First-principles data

MS2 run on Ti8Ir2AgAu (I4/mmm) (remark: doubtful: it includes the strain energy of another functional's geometry) finished: formation energy = -0.48 eV per atom
DFT-HSE06 run on Cd5ZnO6 (C2/m) finished: formation energy = -1.08 eV per atom
r2SCAN+D4 run on Bi2In2GaSbSe9 (Cm) (remark: doubtful: it includes the strain energy of another functional's geometry) finished: formation energy = -0.49 eV per atom
optPBE-vdW run on In4PAsBiSb (Pm) finished: formation energy = -0.08 eV per atom